Computed values

Compound & Space group & Case & Method & Remark & Maximum power factor divided by relaxation time at 300 K [×10¹⁰ W/(m K² s)] & Maximum power factor divided by relaxation time at 600 K [×10¹⁰ W/(m K² s)] & Maximum power factor divided by relaxation time at 900 K [×10¹⁰ W/(m K² s)] \\
\hline
CoAsS & Pmn21 & electrons & r2SCAN + SOC & The undoped crystal's own electrons and holes change the coefficient by 10 μV/K or more up to 10¹⁹ per cm³ at 300 K, up to 10²⁰ at 600 K and up to 10²⁰ at 900 K, and the second set's often at heavier doping and lower temperature too. Those values, of which some even have their sign reversed, hang on the gap, and on giving electrons and holes the same relaxation time. r2SCAN usually makes a gap too narrow. HSE06 gives these bands a gap of 0.78 eV & 8.4 & 31 & 61 \\